Calculated properties

C₅H₅N₃O (space group P1̄), P = 6 GPa
functional: r2SCAN+D3(BJ)
min. optical phonon freq. at Γ (imag. as negative): 66.70 cm-1

BNi₂Ru₄Ti₂ (space group I4/mmm)
functional: HSE06
near-Fermi-level density of states (DOS, window half-width ≈ 0.2 eV): 0.331 states/eV per atom

ReSSe (space group Pm)
functional: r2SCAN+D3(BJ)
avg. NN distance at the Re site (6 neighbors): 2.466 Å

S₂Se₂Te₂Zr₃ (space group P3m1), ordered P3m1 structure with 18% unlike-atom pairs
functional: rev-vdW-DF2
ΔEf: -1.16 eV atom⁻¹